Calculated properties

At the r²SCAN+rVV10 level, the (101) surface of La3NTe3 [Pnma] shows a surface energy σ of 0.50 J m⁻². At the DFT-r2SCAN level, Ni2Pt7 [I4/mmm] shows a density of 19.05 g/cm^3, a formation energy with respect to competing phases of 9 meV per atom, an energy of cohesion of 5.54 eV/atom and a density of states at the Fermi level of 0.82 per eV per atom. At the DFT-r2SCAN level, RbThTi2O6 [Pm-3m] shows a shear modulus of 95 GPa and an elastic modulus (E) of 243 GPa. At the DFT-r2SCAN level, Ta₁₄Te₇Se₁₉ [P1, no. 1] shows a density of 8.83 g/cm^3, a formation energy with respect to competing phases of 21 meV per atom and an energy of cohesion of 5.16 eV/atom. According to DFT-r2SCAN, the (001) facet of Co₄FeMn₃Sb₂ [I4/mmm, no. 139] has a work function φ of 4.15 eV. According to DFT-r2SCAN, Sn₂CdNiYb₂ [Pmc2₁, no. 26] has a shear modulus of 37 GPa and an elastic modulus (E) of 93 GPa. According to r²SCAN+rVV10, the (110) surface of KLi2VTe4 [I-42m] has a surface energy σ of 0.27 J m⁻². At the DFT-r2SCAN level, TiZr₂KN₄ [R3̄m, no. 166] shows an average surface energy of the equilibrium crystal shape of 0.89 J m⁻², a relative area of the most exposed facet family in the Wulff construction of 70 %, a degree of flatness of the equilibrium particle shape of 1.64, a degree of elongation of the equilibrium particle shape of 1, a Wadell sphericity of the Wulff polyhedron of 0.81 and a formation energy ΔEf for a 5 nm crystallite of -1.457 eV/atom. At the r²SCAN+rVV10 level, Ba3H2Si2O6 [R-3m] shows a density of 4.80 g/cm^3, a formation energy with respect to competing phases of 8 meV per atom and an energy of cohesion of 5.63 eV/atom. At the r²SCAN+rVV10 level, Cu₃Nd₃Sb₄ [R3m, no. 160] shows a minimum site-exchange energy of two unlike atoms of 1.17 eV. According to PET-MAD corrected by r²SCAN, by classical dynamics, tristrontium silicate [P6₃mc, no. 186] (element: O, temperature: 1200, vacancies: 2) (remark: an upper limit) has a log10 O self-diffusivity (or upper limit) in MD simulations with a DFT-corrected force field at T = 1200 K and 2% O-site vacancy concentration of -8.37 cm²/s and a log₁₀ σ_O (ionic, 1200 K, 2% of O sites vacant, value or upper limit) of -3.04 log₁₀ of S/cm. At the DFT-r2SCAN level, Sm₂Nd₄O₉ [C2/m, no. 12] shows a ΔEf of -3.65 eV/atom. At the DFT-r2SCAN level, Pt₂Ru₃ [P6₃/mmc, no. 194] shows a density of 16.17 g/cm^3, a formation energy with respect to competing phases of 15 meV per atom, an energy of cohesion of 6.06 eV/atom and a density of states at the Fermi level of 0.79 per eV per atom. According to DFT-r2SCAN, Zn₂Hg₅TiMg₈ [Pmm2, no. 25] has a density of 7.31 g/cm^3, a formation energy with respect to competing phases of 106 meV per atom, an energy of cohesion of 1.61 eV/atom and a density of states at the Fermi level of 0.33 per eV per atom. At the DFT-HSE06 level, strontium triarsenide [C2/m, no. 12] shows a computed bandgap energy of 0.00 eV. In experiments on ZnP2 (phase not stated), the formation enthalpy is -0.3513 eV/atom (298 K, relative to white phosphorus). At the r²SCAN+rVV10 level, zinc diphosphide [P4₂/ncm, no. 138] shows a ΔEf of -0.05 eV/atom. At the DFT-r2SCAN level, YBiO3 [Ibca] (no spin) shows a cell volume per atom of 16.0 Å³/atom. According to DFT-r2SCAN, In₃₁FeO₄₈ [R3̄, no. 148] has a density of 6.99 g/cm^3, a formation energy with respect to competing phases of 7 meV per atom and an energy of cohesion of 4.53 eV/atom. According to DFT-r2SCAN, the (101) facet of Zr₄ON [I4₁md, no. 109] has a surface energy σ of 1.67 J m⁻². At the DFT-r2SCAN level, SiPCl [P63] shows a ΔEf of -0.68 eV/atom. According to r²SCAN+rVV10, Y₇RbTe₂₀ [C2/c, no. 15] has a cell volume per atom of 31.7 Å³/atom. According to DFT-r2SCAN, the (001) facet of PdCu₅Se₄ [P4̄, no. 81] (slab: large) has a H adsorption energy (r2SCAN) of 0.27 eV, a DFT-r2SCAN CO adsorption energy of -0.96 eV and a difference in adsorption energy (H minus CO) at the r2SCAN level of 1.23 eV. At the DFT-HSE06 level, In₆Sr₂BaO₁₂ [P6̄, no. 174] shows a computed Eg^dir of 3.56 eV and a bandgap calculated with spin–orbit coupling (SOC) of 3.45 eV. According to the study of adsorption in HSE06+D4 (starting from r²SCAN+rVV10's structures), the (010) facet of HgMgSe₂ [Pmn2₁, no. 31] has an energy change on oxygen adsorption using the HSE06 hybrid functional with Grimme's D4 dispersion of 1.85 eV, an energy change on sulfur adsorption using the HSE06 hybrid functional with Grimme's D4 dispersion of 0.77 eV and a HSE06-D4 adsorption energy of O relative to that of S of 1.08 eV.